Computed values

ScPd5S (scandium palladium sulfide) in P4/mmm, #123, neutral Sc-site vacancy (VSc), 28-atom cell, from the pure elements by MACE-MPA-0 (machine-learned potential) -> defect formation energy 4.49 eV
Sc3Ir2Sn in P4/mmm, neutral Sn-on-Ir antisite, 24-atom cell, from the pure elements by optPBE-vdW (remark: doubtful: it includes the strain energy of another functional's geometry) -> defect formation energy 1.83 eV
Ca3Cu2Mn2Sb4 in P-3m1, neutral Ca vacancy (9-fold site), 33-atom cell, from the pure elements by MACE-MPA-0 (machine-learned potential) -> defect formation energy 2.72 eV
Zr3Ti3Au2 in Pmm2, neutral Au vacancy (site 2 of 2), 32-atom cell, from the pure elements by r²SCAN+D3(BJ)+SOC (remark: doubtful: it includes the strain energy of another functional's geometry) -> defect formation energy 4.66 eV
KZrF5 (potassium zirconium fluoride) in Immm, #71, neutral O in an interstitial position (O_i), 28-atom cell, from the pure elements by SevenNet-0 (machine-learned potential) -> defect formation energy 2.18 eV
Hf2Cr3Mn intermetallic in R-3m, #166, neutral Cr-site vacancy (VCr), 24-atom cell, from the pure elements by HSE (remark: doubtful: it includes the strain energy of another functional's geometry) -> defect formation energy 2.73 eV
VNi6Si (vanadium nickel silicide) in P4/mmm, #123, neutral vanadium-site vacancy (v_V), 32-atom cell, from the pure elements by PET-OMat-S (machine-learned potential) -> defect formation energy 1.89 eV
Ge8S3Se5 in P1, #1, neutral S on the Se site (SSe) (site 3 of 4), 32-atom cell, from the pure elements by LDA -> defect formation energy -0.34 eV
In4AsSb3 in I-42m, #121, neutral In on the As site (InAs), 32-atom cell, from the pure elements by HSE (remark: doubtful: it includes the strain energy of another functional's geometry) -> defect formation energy 2.04 eV
NpB2C in R-3m, #166, neutral B on the C site (BC), 24-atom cell, from the pure elements by PET-OMat-S (machine-learned potential) -> defect formation energy 0.93 eV
Cd2Zn2S3Se in Fmm2, #42, neutral native S interstitial (S_i), 32-atom cell, from the pure elements by PET-MAD-S 1.6 (machine-learned potential) -> defect formation energy 1.40 eV
K2PdO2 (potassium palladium oxide) in Cmc2_1, #36, neutral O-site vacancy (VO) (7-fold site), 30-atom cell, from the pure elements by r²SCAN -> defect formation energy 3.42 eV
aluminate sodalite Cd4Al6O12S, neutral Cd-site vacancy (VCd), 46-atom cell, from the pure elements by r²SCAN+D4 -> defect formation energy 6.76 eV
Ti5Ge3 in Fmmm, neutral Ti vacancy (14-fold site), 32-atom cell, Ti-rich by GGA-PBEsol -> defect formation energy 2.58 eV
Sc3SnN2 (scandium tin nitride) in P6_3/mmc, #194, neutral Sc on the Sn site (ScSn), 36-atom cell, from the pure elements by MACE-MPA-0 (machine-learned potential) -> defect formation energy 1.22 eV
La4SbP2Se in P2/m, #10, neutral Se on the P site (SeP) (site 1 of 2), 32-atom cell, from the pure elements by LDA (remark: doubtful: it includes the strain energy of another functional's geometry) -> defect formation energy -1.09 eV
Mo2S3Te in P-3m1, #164, neutral Te-site vacancy (VTe), 36-atom cell, from the pure elements by MACE-MPA-0+D3(BJ) (machine-learned potential) -> defect formation energy 1.31 eV
Zr6CO in R32, neutral N interstitial, 32-atom cell, from the pure elements by r²SCAN -> defect formation energy -3.70 eV
MgPd14In in P4/mmm, neutral In-on-Pd antisite (site 4 of 5), 32-atom cell, from the pure elements by r²SCAN -> defect formation energy -0.75 eV
CdZnO2 (cadmium zinc oxide) in I-42d, #122, neutral native O interstitial (O_i), 32-atom cell, from the pure elements by SevenNet-0 (machine-learned potential) -> defect formation energy 1.55 eV
Ga2AlSb3 (gallium aluminum antimonide) in Cm, #8, neutral Sb-site vacancy (VSb) (next to 1 Al and 3 Ga), 36-atom cell, from the pure elements by HSE (remark: doubtful: it includes the strain energy of another functional's geometry) -> defect formation energy 3.50 eV
InAu2Sb (indium gold antimonide) in P-6m2, #187, neutral In on the Sb site (InSb), 32-atom cell, from the pure elements by HSE (remark: doubtful: it includes the strain energy of another functional's geometry) -> defect formation energy -0.50 eV
In3Ga3PSb5 in Cm, #8, neutral H in an interstitial position (H_i), 36-atom cell, from the pure elements by HSE (remark: doubtful: it includes the strain energy of another functional's geometry) -> defect formation energy 1.65 eV
Ti3NbN (titanium niobium nitride) in Pm-3m, #221, neutral native Nb interstitial (Nb_i), 35-atom cell, from the pure elements by TM (remark: doubtful: it includes the strain energy of another functional's geometry) -> defect formation energy 5.01 eV
In4GaB2As7 in Imm2, neutral In vacancy (site 1 of 2), 28-atom cell, from the pure elements by r²SCAN -> defect formation energy 2.78 eV
Y3PtPd2Sn3 in P31m, neutral Pt-on-Pd antisite, 27-atom cell, from the pure elements by MACE-MPA-0 (machine-learned potential) -> defect formation energy -0.53 eV
La3Ti4O12 (lanthanum titanium oxide) in Amm2, #38, neutral La-site vacancy (VLa) (site 3 of 3), 38-atom cell, from the pure elements by MACE-MPA-0 (machine-learned potential) -> defect formation energy 5.53 eV
In7AlAs8 (indium aluminum arsenide) in Pmm2, #25, neutral In-site vacancy (VIn) (site 4 of 5), 32-atom cell, from the pure elements by HSE -> defect formation energy 4.31 eV
Mg2In9Ga intermetallic in P4/mmm, #123, neutral native Mg interstitial (Mg_i), 24-atom cell, from the pure elements by GGA-PBEsol -> defect formation energy 0.06 eV
Ge3SSeTe in Cm, neutral Se vacancy, 24-atom cell, from the pure elements by MACE-MPA-0 (machine-learned potential) -> defect formation energy 1.77 eV
Ti3TaNb2Ru6 intermetallic in P-3m1, #164, neutral Ru-site vacancy (VRu) (next to 4 Nb and 4 Ti), 36-atom cell, from the pure elements by GGA-PBEsol -> defect formation energy 1.23 eV
La2Pd6Zn intermetallic in P-3m1, #164, neutral B in an interstitial position (B_i), 27-atom cell, from the pure elements by SOGGA11 (remark: doubtful: it includes the strain energy of another functional's geometry) -> defect formation energy 0.90 eV